Simulation summary

ordered HfSn$_{0.5}$Si$_{0.5}$O$_4$ in Cmm2
functional: HSE03
calculated energy gap: 4.5 eV

GaO$_8$Pb$_4$Ta in Cmmm
functional: HSE
calculated energy gap: 2.7 eV

C$_3$La$_2$W$_2$ in C2/m
functional: GAM
calculated energy gap: 0.0 eV

MoSe$_3$Sr in Pm$\bar{3}$m
functional: AM05
calculated energy gap: 0.0 eV

Ba$_2$NiO$_6$U in Fm$\bar{3}$m
functional: AK13
calculated energy gap: 1.0 eV

ordered W$_{0.5}$Mo$_{0.5}$Se$_{0.25}$Te$_{1.75}$ in P3m1, +2% uniaxial strain along [1-100], other dimensions held
functional: TASK
calculated energy gap: 0.3 eV

ReCl4 in Cmmm
functional: r2SCAN+rVV10
remark: doubtful: it relaxed to a cell whose proportions differ from the given one's by over 8%
calculated energy gap: 0.8 eV

Br$_4$CN$_2$S$_3$ in Pna2$_1$, at 1 GPa
functional: r2SCAN+D3(BJ)
calculated energy gap: 1.4 eV

TiP-type AsHf in P6$_3$/mmc, +3% biaxial strain in the (0001) plane, other dimensions held
functional: LDA
calculated energy gap: 0.0 eV

Bi$_9$Cd$_4$Sr$_9$ in Pbam, +1% biaxial strain in the (010) plane
functional: r2SCAN+D3(BJ)
calculated energy gap: 0.0 eV

Cu$_4$NiPt$_2$Rh in I4/mmm
functional: MN15-L
calculated energy gap: 0.0 eV

CuLu$_2$N$_3$ in Immm, on the lattice of La2CuN3
functional: PBEsol+DMFT
calculated energy gap: 0.0 eV